First-principles data

HSE predicts that a (0 0 1)-oriented surface of Ruddlesden–Popper NaPrTiO$_{4}$ (top layer Na, then O, from the bulk band edges) (remark: 4f levels left out) has an E$_{vac}$ − E$_{VBM}$ of 5.81 eV. r²SCAN gives a (1 0 0)-oriented surface of aluminium antimonate (I4$_{1}$md, No. 109) (top layer O, then AlSbO$_{2}$, from the bulk band edges) an E$_{vac}$ − E$_{VBM}$ of 8.19 eV. HSE predicts that the (021) surface of KCrF3 (C2/m) (ending in 2 F over F, from the bulk band edges) has an E$_{vac}$ − E$_{VBM}$ of 5.11 eV. HSE gives a (10$\bar{1}$10)-oriented surface of GeSb$_{2}$Se$_{4}$ (R$\bar{3}$m, No. 166) (top layer Se, then Sb, from the bulk band edges) an E$_{vac}$ − E$_{VBM}$ of 4.56 eV. HSE gives a (0 0 1)-oriented surface of Zn$_{2}$Te$_{3}$O$_{8}$ (C2/c, No. 15) (top layer O, then Te, from the bulk band edges) an E$_{vac}$ − E$_{VBM}$ of 6.68 eV. HSE predicts that a (0 0 1)-oriented surface of CsNaMoO$_{4}$·2H$_{2}$O (P2$_{1}$2$_{1}$2$_{1}$, No. 19) (top layer Na, then O, from the bulk band edges) has an E$_{vac}$ − E$_{VBM}$ of 7.30 eV. HSE gives a (2 0 $\bar{1}$)-oriented surface of Bi$_{3}$In$_{5}$S$_{12}$ (C2/m, No. 12) (top layer half a layer of In, then 2 S, from the bulk band edges) an E$_{vac}$ − E$_{VBM}$ of 7.13 eV. HSE gives a (0 0 1)-oriented surface of CuAlGeS$_{4}$ (I$\bar{4}$, No. 82) (top layer half a layer of Ge, then 2 S, from the bulk band edges) an E$_{vac}$ − E$_{VBM}$ of 6.23 eV. r²SCAN gives a (1 1 1)-oriented surface of MgVO$_{3}$ (Cmcm, No. 63) (top layer O, then O and MgV, from the bulk band edges) an E$_{vac}$ − E$_{VBM}$ of 4.55 eV. r²SCAN predicts that a (1 1 0)-oriented surface of Ag$_{2}$MgSnS$_{4}$ (I$\bar{4}$, No. 82) (top layer half a layer of AgMg, then S, from the bulk band edges) has an E$_{vac}$ − E$_{VBM}$ of 6.50 eV. HSE predicts that the (001) surface of HgCd3Te4 (I-42m) (ending in half a plane of Cd over 2 Te, from the bulk band edges) has an E$_{vac}$ − E$_{VBM}$ of 5.38 eV. HSE gives a (1 0 0)-oriented surface of lanthanum sulphate (C2/c, No. 15) (top layer half a layer of O, then S, from the bulk band edges) an E$_{vac}$ − E$_{VBM}$ of 10.27 eV. HSE predicts that the (110) surface of Ag2MgSiS4 (I-4) (ending in half a plane of AgMg over S, from the bulk band edges) has an E$_{vac}$ − E$_{VBM}$ of 6.90 eV. HSE predicts that a (0 0 1)-oriented surface of Al$_{2}$GeTe (I$\bar{4}$2d, No. 122) (top layer half a layer of Al, then GeTe, from the bulk band edges) has an E$_{vac}$ − E$_{VBM}$ of 5.22 eV. HSE gives a (0 1 0)-oriented surface of marcasite lithium superoxide (top layer O, then Li, from the bulk band edges) an E$_{vac}$ − E$_{VBM}$ of 6.74 eV. r²SCAN predicts that a (1 0 1)-oriented surface of Ag$_{2}$AlBS$_{4}$ (I$\bar{4}$, No. 82) (top layer Ag, then S, from the bulk band edges) has an E$_{vac}$ − E$_{VBM}$ of 5.69 eV. HSE predicts that a (0 1 0)-oriented surface of Pb$_{2}$UTeO$_{8}$ (P2$_{1}$/c, No. 14) (top layer O, then Pb, from the bulk band edges) has an E$_{vac}$ − E$_{VBM}$ of 6.73 eV. r²SCAN predicts that a (1 0 1)-oriented surface of tetragonal lutetium digermanate (top layer O, then O, from the bulk band edges) has an E$_{vac}$ − E$_{VBM}$ of 7.78 eV. r2SCAN+rVV10 predicts that the (10-12) surface of CdZnSe2 (P3m1) (ending in half a plane of Zn over Se, from the bulk band edges) has an E$_{vac}$ − E$_{VBM}$ of 6.10 eV. HSE gives the (011) surface of CdAsP (I212121) (ending in half a plane of Cd over As, from the bulk band edges) an E$_{vac}$ − E$_{VBM}$ of 4.33 eV. HSE predicts that a (01$\bar{1}$2)-oriented surface of huntite-type yttrium aluminium borate (top layer O, then YBO (out of YAlB$_{2}$O$_{2}$) and O, from the bulk band edges) has an E$_{vac}$ − E$_{VBM}$ of 8.33 eV. HSE gives a (10$\bar{1}$0)-oriented surface of strontium monoaluminate (P6$_{3}$, No. 173) (top layer 2 O, then O, from the bulk band edges) an E$_{vac}$ − E$_{VBM}$ of 7.24 eV. HSE gives a (0 1 0)-oriented surface of ordered W$_{0.5}$Mo$_{0.5}$O$_{3}$ (Amm2, No. 38) (top layer half a layer of O, then WMoO$_{2}$, from the bulk band edges) an E$_{vac}$ − E$_{VBM}$ of 8.75 eV. r2SCAN+rVV10 predicts that a (0 0 1)-oriented surface of C$_{8}$H$_{40}$N$_{4}$O$_{16}$P$_{4}$ (P2$_{1}$/c, No. 14) (top layer H (out of HO), then H, C (out of CH$_{2}$O), 2 H, H (out of HN), half a layer of C, N (out of HN), 2 H, H$_{2}$O (out of CH$_{2}$O), O, O (out of HO) and O, from the bulk band edges) has an E$_{vac}$ − E$_{VBM}$ of 5.77 eV.